First-principles data

Experiment gives Fe3Al (Fm-3m) an ordered moment of 1.46 μB (D03, for Fe, 298 K, A site, neutron diffraction). Calculations on D03 triiron aluminide with DFT (LDA) yield a density of states within about 0.2 eV of the Fermi energy of 0.972 states/eV per atom, a mean Fermi velocity ⟨v<sub>F</sub>⟩ of 2.245 10⁵ m/s, a spin polarization near E<sub>F</sub> of -34.29 % and a maximum atom-resolved spin moment of 2.294 μ_B.